First-principles data

When cesium trivanadate (P21/m) is calculated with r²SCAN+rVV10, the theoretical density is 4.03 g/cm^3, the energy relative to competing phases is -21 meV per atom and the cohesive energy per atom is 5.78 eV/atom.

We ran r2SCAN meta-GGA on K3Sc4Zr8O8N8 (R3m) and found that its theoretical density is 5.09 g/cm^3, its cohesive energy per atom is 6.56 eV/atom and its electronic DOS g(E_F) is 0.168 per eV per atom.